DFT results

formula; space group; case; theory; calculated direct band gap [eV]; experimental value
Ag3CuS2; I41/amd; on the r2SCAN structure; r²SCAN0; 1.89; optical gap 1.05 eV (jalpaite, I41/amd, optical reflectance)
thio-LISICON Li4GeS4; -; -; r²SCANh; 3.70; band gap 4.13 eV (orthorhombic)
CuNb2Se12Tl3; P21/c, No. 14; -; r²SCAN0; 2.61; -
KO6Te2Y; Pnma, No. 62; -; HSE06, corrected for spin-orbit coupling; 4.42; -